Computed values

KMoOsO6 (potassium molybdenum osmium oxide) in #149 by N12 -> magnetic moment 0.28 μB/atom
Mn2Cl2BrI in #160, -0.5% [0001] uniaxial strain by r2SCAN+rVV10 -> magnetic moment 1.67 μB/atom
intermetallic IrCo4Ni3 in #12 by r²SCAN -> magnetic moment 1.25 μB/atom
HfFe6Ge6 (hafnium iron germanide) in #191 by SCAN -> magnetic moment 1.03 μB/atom
intermetallic MnFe4Pd2Ni in #123 by MGGAC -> magnetic moment 2.16 μB/atom
Mn2Co3Ni5 in P4/mmm, on the lattice of Mn2Pt3Ni5 by optPBE-vdW -> magnetic moment 1.59 μB/atom
intermetallic HfZrIrCo in #216 by r²SCAN (remark: not the ground state) -> magnetic moment 0.44 μB/atom
intermetallic NpFe2 in #227 by MS-B86bl (remark: doubtful) -> magnetic moment 0.02 μB/atom [experiment: saturation moment per atom = 0.867 μB (cubic Laves phase (MgCu2 type), magnetization)]
MgErIr4 in F-43m by r²SCAN -> magnetic moment 0.49 μB/atom
intermetallic VFe2Pt2 in #12, -2% [010] uniaxial strain by GGA-PBEsol (remark: doubtful) -> magnetic moment 0.91 μB/atom
NiRhPdGa in F-43m, -1% biaxial strain in the (001) plane by LDA -> magnetic moment 0.16 μB/atom
FeBi2PbO6 in R3, R3 order with 42% unlike pairs by optPBE-vdW -> magnetic moment 0.40 μB/atom
C10H24N2NiO6 in C2 by rVV10 -> magnetic moment 0.05 μB/atom
Co3Al2Si (cobalt aluminum silicide) in #164 by PBEsol+SOC -> magnetic moment 0.20 μB/atom
MnIn2SnO6 in R3 by r²SCAN -> magnetic moment 0.50 μB/atom
SmHO2 in #11 by r²SCAN -> magnetic moment 1.25 μB/atom